Calculated properties

At the HSE level, tetragonal Fe₂HfF₈ (I-42m) shows a magnetization M of 0.73 μB/atom.